formula  space group  system  method  result
C18H30CdN4O6S2  P-1  -  r2SCAN  r2SCAN gap without the coupling 2.92 eV
Hf3Mo2Au  P4/mmm, tetragonal  -  r2SCAN  volume 19 Å³ per atom
Co2Ir  Cmcm  -  r2SCAN  states at Fermi level with spin-orbit coupling 0.87 per eV per atom; cohesive energy with spin-orbit coupling 5.18 eV/atom
Rb2SnF8  C2/m, monoclinic  -  r2SCAN  electrons per atom (filled shells, F 2p) 5.5; band centre from the valence band top (filled shells, F 2p) -1.25 eV
Cs2MgHF3  Immm, orthorhombic  -  r2SCAN shifted to the HSE06 gap  refractive index at long wavelengths 1.59; electronic permittivity 2.52; refractive index at 589 nm 1.60; birefringence at long wavelengths 0.003; birefringence at 589 nm 0.005; Abbe number 54
La2CoSn2  C2/m, monoclinic  -  r2SCAN  states at the Fermi level per eV per atom of its element (La 5d) 0.33; states at the Fermi level per eV per atom of its element (La 4f) 0.044; states at the Fermi level per eV per atom of its element (Co 3d) 0.40; states at the Fermi level per eV per atom of its element (Sn 5s) 0.008; states at the Fermi level per eV per atom of its element (Sn 5p) 0.18
La2Ru3B5  C2, monoclinic  Mössbauer hyperfine parameters of 99Ru  r2SCAN  mean isomer shift against Ru metal -0.05 mm/s
Y5AuIn4  P4/mmm, tetragonal  -  r2SCAN  nearest neighbours (Y–Au) 3.09 Å; nearest neighbours (Y–In) 3.28 Å
Ge2VO6  P2_1/c, monoclinic  -  r2SCAN+U  elastic constant (C46) 6.7 GPa
ScTiP  P4/nmm, tetragonal  -  r2SCAN  permittivity at 633 nm (ε1) 4.5; permittivity at 633 nm (ε2) 12
Rb2InSb2  C2/m, monoclinic  -  r2SCAN+rVV10  formation energy -0.5 eV per atom
GdYO2Se  P3m1  -  r2SCAN  nearest neighbours (Y–O) 2.27 Å; nearest neighbours (Gd–O) 2.31 Å; nearest neighbours (Y–Se) 2.98 Å